DFT results

| Compound | Symmetry | Case | Method | Remark | Substitution energy [eV] |
|---|---|---|---|---|---|
| HfTi₂Te₆ | - | substitutional aluminum on the titanium site in a sheet, site fraction 1/8 | DFT (PBEsol) | doubtful: it includes the strain energy of another functional's geometry | 1.5 |
| VW₂Si₆ | I4/mmm | substitutional manganese on the vanadium site, site fraction 1/4 | r2SCAN+rVV10 | - | 0.7 |
| thortveitite-type In₂Si₂O₇ | - | substitutional tungsten on the silicon site, site fraction 1/6 | hybrid DFT (HSE06) | doubtful: it includes the strain energy of another functional's geometry | 5.5 |
| Fe5B2Si | I4/mcm | Be substituting for Si, 1 in 4 | DFT (PBEsol) | doubtful: it relaxed to a cell whose proportions differ from the given one's by over 8% | 0.8 |
| Pb₃SnS₄ | Pm | substitutional antimony on the tin site, site fraction 1/4 | vdW-DF2 | doubtful: it includes the strain energy of another functional's geometry | 1.4 |
| TaNbCo3Al3 | P4mm | Ni substituting for Co (next to 4 Al, 4 Co and 4 Ta), 1 in 12 | DFT (r2SCAN) | - | -0.3 |
| KNaTa₂O₆ | Fm3̄m | substitutional barium on the potassium site, site fraction 1/4 | SCAN | doubtful: it includes the strain energy of another functional's geometry | -1.8 |
| NiAlGe | F4̄3m | substitutional cobalt on the nickel site, site fraction 1/8 | PET-OMat-S (machine-learned potential) | - | 0.3 |
| MoNi₃ | P6₃/mmc | substitutional cobalt on the molybdenum site, site fraction 1/6 | AM05 | doubtful: it includes the strain energy of another functional's geometry | 0.1 |
| Ti₄CoCu₃ | P4mm | substitutional silver on the copper site (next to 2 Co, 6 Cu and 6 Ti), site fraction 1/12 | r2SCAN+SOC | doubtful: it includes the strain energy of another functional's geometry | 0.5 |
| La2Ir4AlSn3 | P-4m2 | Cd substituting for Al, 1 in 4 | r2SCAN+SOC | doubtful: it includes the strain energy of another functional's geometry | 1.2 |
| BaCoSi₂ | Pmmn | substitutional calcium on the barium site, site fraction 1/8 | hybrid DFT (HSE06) | doubtful: it includes the strain energy of another functional's geometry | 0.2 |
| InGaSe₂ | Pmma | substitutional thallium on the indium site, site fraction 1/8 | r2SCAN+D3(BJ) | - | 0.8 |
| CsNaPH | P3m1 | substitutional magnesium on the sodium site, site fraction 1/9 | DFT (r2SCAN) | - | 0.6 |
| hexagonal BaTiO3 | P63/mmc | V substituting for Ti (site 1 of 2), 1 in 6 | hybrid DFT (HSE06) | doubtful: it includes the strain energy of another functional's geometry | 2.1 |
| MgIr2In | Fm-3m | Ca substituting for Mg, 1 in 8 | DFT (r2SCAN) | - | 0.8 |
| RuSn₂ | I4/mcm | substitutional osmium on the ruthenium site, site fraction 1/8 | AM05 | - | 0.8 |
| ZrTa₂N | P4/nmm | substitutional carbon on the nitrogen site, site fraction 1/8 | hybrid DFT (HSE06) | - | 1.4 |
| WPdNi6 | P4/mmm | Co substituting for Pd, 1 in 4 | MACE-MPA-0 (machine-learned potential) | - | 0.5 |
| double perovskite Sr₂IrCuO₆ | - | substitutional cadmium on the copper site, site fraction 1/5 | hybrid DFT (HSE06) | not the ground state; doubtful: it includes the strain energy of another functional's geometry | -0.6 |
| Rb₂NaScBr₆ | I4/m | substitutional iodine on the bromine site (2-fold site), site fraction 1/30 | DFT (PBEsol) | - | 0.6 |
| Pt₄S₃Se₃Te₂ | P1 | substitutional antimony on the tellurium site (site 1 of 2), site fraction 1/4 | vdW-DF | doubtful: it includes the strain energy of another functional's geometry | 0.4 |
| monoclinic Ga₂Se₃ | - | substitutional niobium on the gallium site (site 2 of 2), site fraction 1/12 | r2SCAN+D3(BJ)-ATM | - | 1.1 |
| tetragonal YC₂ | I4/mmm | substitutional niobium on the yttrium site, site fraction 1/8 | DFT (r2SCAN) | - | 2.7 |
| Pt₅GaP | P4/mmm | substitutional lead on the gallium site, site fraction 1/4 | hybrid DFT (HSE06) | - | 1.8 |
| w-AlN | - | substitutional selenium on the nitrogen site, site fraction 1/24 | r2SCAN+rVV10 | doubtful: it includes the strain energy of another functional's geometry | 6.8 |
| BaLa₂FeS₅ | I4/mcm | substitutional antimony on the iron site, site fraction 1/4 | hybrid DFT (HSE06) | - | 3.4 |
| BaSiP₂O₈ | C2/m | substitutional gallium on the silicon site, site fraction 1/4 | DFT (PBEsol) | - | 4.6 |
| Y₅Sb₃ | P6₃/mcm | substitutional indium on the antimony site, site fraction 1/12 | OFR2 | doubtful: it includes the strain energy of another functional's geometry | 1.3 |
| AlB2-type MgB2 | P6/mmm | Be substituting for Mg, 1 in 24 | hybrid DFT (HSE06) | - | 1.1 |
| NaRhSe2 | R-3m | Co substituting for Rh, 1 in 7 | hybrid DFT (HSE06) | doubtful: it includes the strain energy of another functional's geometry | 0.7 |
| Cs₂CaCd₂O₄ | C2/m | substitutional fluorine on the oxygen site (6-fold site), site fraction 1/12 | DFT (LDA) | doubtful: it includes the strain energy of another functional's geometry | -0.9 |